DFT results

## ThNi$_2$Si$_2$ [No. 139]
PBEsol results
bulk modulus: 165 GPa

## zircon-type ZrSiO$_4$, (001) biaxial strain, ε = -0.75%
rigid-ion Morse (force field) results
energy relative to the unstrained cell: 2.189 meV/atom
mean in-plane stress, positive in tension: -4.341 GPa

## CoFe$_2$ [No. 69]
PBEsol results
magnetic moment: 2.28 μB per atom

## AgBiV$_4$O$_{12}$ [No. 2]
PET-OMAD-S (machine-learned potential) results
lowest optical phonon at the zone centre (negative if imaginary): 60.02 cm⁻¹

## LiCuIBr [P3m1]
PET-MAD-S 1.6 (machine-learned potential) results
remark: without LO-TO splitting
highest zone-center phonon: 292 cm⁻¹

## Cr$_2$HfCN$_2$ [No. 139], shear strain of +6.75% between the [110] and [001] directions
MACE-MPA-0 (machine-learned potential) results
remark: not the ground state
energy relative to the unstrained cell: 6.692 meV/atom
shear stress: 4.223 GPa

## Sn$_2$SSe$_2$Te [No. 156]
LDA results
remark: doubtful: it includes the strain energy of another functional's geometry
formation energy: -0.28 eV per atom

## LiHg2Si2 [P4/mbm]
MACE-MPA-0 (machine-learned potential) results
volume: 19.9 Å³ per atom

## Co3NiSi4 [R3]
LDA results
density of states within about 0.2 eV of the Fermi level: 0.385 states/eV per atom

## ordered Si$_{0.5}$Ge$_{2.5}$P$_4$ [No. 6]
PBE results
remark: doubtful: it includes the strain energy of another functional's geometry
formation energy: 0.21 eV per atom

## TaWS$_2$Se$_2$ [No. 187]
PBE+D3(BJ) results
volume: 19.3 Å³ per atom

## MgHfO$_3$ [No. 8]
PBE results
formation energy: -3.06 eV per atom

## In$_5$AlAs$_6$ [No. 156]
PBEsol+D3(BJ) results
volume: 26.9 Å³ per atom

## RuCo2Ni [P4/mmm]
PBEsol results
formation energy: 0.15 eV per atom

## SnGeSi$_2$O$_8$ [No. 1], (001) biaxial strain, ε = -0.5%
HSE06@PBE results
theoretical band gap: 4.89 eV

## SnGeSSe [No. 11], -1.5% biaxial strain in (001), no Poisson relaxation
optB88-vdW results
theoretical smallest direct gap: 0.836 eV